At the r2SCAN meta-GGA level, SrZnGaAl2 (Imm2) shows a minimum Ga–Al interatomic distance of 2.58 Å, a minimum Zn–Al interatomic distance of 2.63 Å and a minimum Sr–Ga interatomic distance of 3.30 Å.
According to r2SCAN+rVV10, Ba4 Cu1 Zn1 (P4/mmm, #123) has a real part of the dielectric constant at a wavelength of 633 nm of -4.1 and an imaginary part of the relative permittivity at 633 nm of 8.7.
According to r2SCAN meta-GGA, Cu1 Hf1 Ti4 (P4/mmm, #123) has a ρλ product along the least favorable axis of 17.0 ×10⁻¹⁶ Ω m².
At the r2SCAN meta-GGA level, Au1 La2 Rh3 (R3̄m, #166) shows a ρλ product along the least favorable axis of 16.0 ×10⁻¹⁶ Ω m².